When a neutral Ga-on-In antisite (site 2 of 2) in Sc3In3Ga2N8 in C2/m (48-atom cell, from the pure elements) is calculated with N12 (remark: doubtful: it includes the strain energy of another functional's geometry), the ΔE_f is -0.71 eV.
We ran r2SCAN on a neutral Si-on-B antisite defect (SiB) in T2-Ta5B2Si (32-atom cell, from the pure elements) and found that its ΔE_f is 0.54 eV.
We ran HSE06 on a neutral Te vacancy (VTe) (5-fold site) in orthorhombic cesium lanthanum cadmium telluride CsLaCdTe3 in Cmcm (36-atom cell, from the pure elements) (remark: doubtful: it includes the strain energy of another functional's geometry) and found that its ΔE_f is 2.50 eV.
We ran MACE-MPA-0 (machine-learned potential) on a neutral Pd vacancy (VPd) (site 2 of 5) in tetragonal Zr-Pd-Au compound ZrPd14Au in P4/mmm (32-atom cell, from the pure elements) and found that its ΔE_f is 0.90 eV.
When a neutral Ca vacancy in Ca2RhN2 in I4/mmm (25-atom cell, from the pure elements) is calculated with HSE06 (remark: doubtful: it includes the strain energy of another functional's geometry), the ΔE_f is 4.13 eV.
When a neutral C interstitial (C_i) in tetragonal niobium tungsten chromium carbide Nb2WCrC2 in P4mm (24-atom cell, from the pure elements) is calculated with rVV10 (remark: doubtful: it includes the strain energy of another functional's geometry), the ΔE_f is 1.42 eV.
When a neutral Nb-on-Pt antisite defect (NbPt) (site 1 of 2) in tetragonal Nb-Pt-Cu compound Nb5Pt4Cu in P4/mmm (40-atom cell, from the pure elements) is calculated with PET-OMAD-S (machine-learned potential), the ΔE_f is 2.14 eV.
We ran PBEsol on a neutral Au vacancy (VAu) in cubic Ti-Ni-Au compound TiNi4Au in F-43m (24-atom cell, from the pure elements) and found that its ΔE_f is 2.74 eV.